Within r²SCAN, BaZnCl4 (Pbcn) is found to have an E<sub>f</sub> of -2.17 eV/atom. O4 Sb1 Sc1 (Cmmm) was studied in r²SCAN+rVV10, where its compression modulus equals 198 GPa.